Computed values

We ran optB88-vdW on rev-vdW-DF2 geometries on an ordered monolayer of the phosphonic acid C12H27O3P (R-PO(OH)2 → RPO3* + H2, R = dodecyl) on clean ruthenium (0001) surface (grafting density 3.97 molecules/nm², 1 per simulation cell) (remark: not checked against measurements) and found that its reaction energy per molecule (from the uncoated surface and the gas, negative if favourable) is -3.34 eV.
When a Hf atom (bonded to 6 O at 1.97 to 2.15 Å; 4.0 Å into the amorphous HfO2 from the interface) in a stack of model 2 of the amorphous HfO2/amorphous SiO2 heterostructure is calculated with HSE06 (remark: one small model of the interface), the intrinsic-atomic-orbital (IAO) charge of Hf (ground state) is 1.52 e.
We ran ωB97M-V without VV10//ωB97X-D3(BJ) on gaseous SeI (name: selenium monoiodide) (remark: not checked against measurements) and found that its mean static electronic polarizability is 9.43 Å³.
We ran r2SCAN+rVV10 on the reaction GeH2* → Ge* + H2(g) (elimination from an adsorbed fragment; the group's H leaves with one of its own H atoms) bridging neighbouring atoms of two dimers in one row (Ge and Ge) on Ge monolayer on Si(001)-(2×1), bare except at the reaction site (surface cell area 2.36 nm²) (remark: not checked against measurements; other bonds change too; the surface rearranged as it relaxed) and found that its activation barrier is 1.21 eV and its reverse barrier (from the adsorbed products) is 0.98 eV.
We ran LDA on wurtzite-type AlN with calcium substituted on 16.7% and titanium on 16.7% of the cation sites ((0001) epitaxial film, -3% biaxial strain, alloy modeled by one Al32Ca8Ti8N48 SQS) (remark: not checked against measurements) and found that its lattice constant a is 3.132 Å and its lattice constant c is 5.190 Å.
When gaseous HCl (name: hydrogen chloride) is calculated with r2SCAN-D4//ωB97X-D3(BJ) (remark: not checked against measurements), the adiabatic ionization energy is 12.61 eV.
We ran r2SCAN ΔSCF on an O atom (neighbours Ga at 1.88 Å (which has 4 O), Ga at 1.91 Å (4 O), In at 2.29 Å (5 O); 2.28 Å from the defect) at an O vacancy (charge +2; the missing O was bonded to 2 In and 1 Ga; nearest metals In at 1.9 Å, In at 2.5 Å, Ga at 2.7 Å, Ga at 3.4 Å and In at 3.8 Å) in a-InGaZnO4 at a low density of 4.75 g/cm³ (remark: not checked against measurements; a learned potential made the glass; without the cell's charged background, about 0.2 eV higher per unit of positive charge) and found that its core-level O 1s binding-energy shift (relative to its element's mean in the defect-free film) is 0.58 eV.
When oxygen vacancy in amorphous indium–gallium–zinc oxide (In:Ga:Zn atomic ratio 3:1:2) (mean over O sites coordinated by 2 In and 1 Ga) is calculated with r²SCAN (remark: a learned potential made the glass; not checked against measurements), the energy relative to the average O site (charge +2) is 0.16 eV.